Computed values

compound & symmetry & case & theory & result & expt. \\
\hline
MoNiO$_{3}$ & P2$_{1}$/m, no. 11 & - & r2SCAN+U & theoretical density 5.99 g/cm³; ΔE vs. competing phases 112 meV/atom & - \\
V$_{2}$PtTe$_{3}$ & P3m1, no. 156 & - & r2SCAN+rVV10 & theoretical density 8.35 g/cm³; ΔE vs. competing phases 52 meV/atom; cohesive energy 4.43 eV/atom; density of states at the Fermi level 0.26 per eV per atom & - \\
SnCrSeO$_{4}$ & P1, no. 1 & - & r2SCAN+U+rVV10 & theoretical density 5.53 g/cm³; ΔE vs. competing phases 49 meV/atom & - \\
Mg2TaO4 & P1 & - & r2SCAN meta-GGA & theoretical density 6.18 g/cm³; ΔE vs. competing phases 83 meV/atom; cohesive energy 6.16 eV/atom & - \\
zircon-type CrHoO$_{4}$ & - & - & r2SCAN+U & theoretical density 6.01 g/cm³; ΔE vs. competing phases -14 meV/atom & - \\
Zn$_{3}$Be$_{3}$P$_{4}$ & P-43m, no. 215 & - & r2SCAN meta-GGA & theoretical density 3.75 g/cm³; ΔE vs. competing phases 234 meV/atom; cohesive energy 3.01 eV/atom & - \\
Sc$_{2}$PtS$_{4}$ & P4/ncc, no. 130 & - & r2SCAN+rVV10 & theoretical density 4.94 g/cm³; cohesive energy 5.47 eV/atom & - \\
Pt2GaSe5F & P-3m1 & - & r2SCAN+rVV10 & theoretical density 7.44 g/cm³; ΔE vs. competing phases 77 meV/atom; cohesive energy 4.08 eV/atom & - \\
Mg$_{3}$BiO$_{5}$ & P-1, no. 2 & ISPIN = 1 & r2SCAN+rVV10 & theoretical density 5.93 g/cm³; cohesive energy 4.80 eV/atom; density of states at the Fermi level 0.054 per eV per atom & - \\
WCu$_{2}$Sr$_{3}$O$_{9}$ & P-3m1, no. 164 & - & r2SCAN+U & theoretical density 6.70 g/cm³; ΔE vs. competing phases 53 meV/atom & - \\
VAsO$_{4}$F & P2$_{1}$2$_{1}$2$_{1}$, no. 19 & - & r2SCAN+U+rVV10 & theoretical density 3.69 g/cm³; ΔE vs. competing phases 11 meV/atom & - \\
PbK$_{4}$O$_{4}$ & P-1, no. 2 & - & r2SCAN meta-GGA & theoretical density 3.79 g/cm³; ΔE vs. competing phases -62 meV/atom; cohesive energy 3.36 eV/atom & - \\
VAg$_{2}$CaO$_{4}$ & P-1, no. 2 & - & r2SCAN+U & theoretical density 5.07 g/cm³; ΔE vs. competing phases 146 meV/atom & - \\
AlCr7O12 & R3 & - & r2SCAN+U & theoretical density 5.06 g/cm³; ΔE vs. competing phases 6 meV/atom & - \\
FeCrTe5 & P21/c & - & r2SCAN+rVV10 & theoretical density 6.74 g/cm³; ΔE vs. competing phases 39 meV/atom; density of states at the Fermi level 0.12 per eV per atom & - \\
B2O3 & Cmc21 & - & r2SCAN meta-GGA & theoretical density 3.11 g/cm³; ΔE vs. competing phases 30 meV/atom; cohesive energy 6.69 eV/atom & B2O3 (amorphous): density 1.8 g/cm³ (ambient conditions); B2O3 (phase not stated): cohesive energy 6.467 eV per atom (heats of formation) \\
VPbCsSe$_{4}$ & P-1, no. 2 & - & r2SCAN+rVV10 & theoretical density 5.18 g/cm³; ΔE vs. competing phases 2 meV/atom; cohesive energy 3.73 eV/atom & - \\
SiTe3 & P41 & - & r2SCAN+rVV10 & theoretical density 5.17 g/cm³; ΔE vs. competing phases -4 meV/atom; cohesive energy 3.15 eV/atom & - \\
TlAgGe$_{2}$As$_{4}$ & I-4, no. 82 & - & r2SCAN+rVV10 & theoretical density 6.29 g/cm³; ΔE vs. competing phases 74 meV/atom; cohesive energy 3.21 eV/atom; density of states at the Fermi level 0.02 per eV per atom & - \\
YScO$_{4}$ & Cm, no. 8 & - & r2SCAN meta-GGA & theoretical density 4.67 g/cm³; ΔE vs. competing phases 76 meV/atom; cohesive energy 6.40 eV/atom & - \\
AuTa$_{5}$C$_{4}$ & P6$_{3}$/mmc, no. 194 & - & DFT (PBEsol) & theoretical density 15.42 g/cm³; ΔE vs. competing phases 35 meV/atom; density of states at the Fermi level 0.51 per eV per atom & - \\
Mn$_{3}$BaSe$_{4}$ & Cm, no. 8 & - & r2SCAN meta-GGA & theoretical density 4.73 g/cm³; ΔE vs. competing phases 18 meV/atom; cohesive energy 4.03 eV/atom & - \\
OsScPb$_{2}$O$_{6}$ & R3, no. 146 & - & r2SCAN meta-GGA & theoretical density 7.36 g/cm³; ΔE vs. competing phases 48 meV/atom; cohesive energy 5.34 eV/atom & - \\
AlGa$_{2}$B$_{3}$ & P-3, no. 147 & - & r2SCAN meta-GGA & theoretical density 4.51 g/cm³; ΔE vs. competing phases 171 meV/atom; cohesive energy 4.51 eV/atom; density of states at the Fermi level 0.21 per eV per atom & - \\